DFT results

We ran r²SCAN on one P atom captured by the Al monovacancy in trinickel aluminide (Ni3Al) (Pm-3m, #221) (P coordinated by 12 Ni) (remark: run without spin, though r2SCAN would give the crystal moments) and found that its energy quantum of the softest of the three localised phosphorus vibrations with the host held fixed is 19 meV, its P LVM energy (middle of 3 modes, fixed host) is 19 meV and its highest vibrational mode energy ħω of P (host atoms fixed) is 19 meV.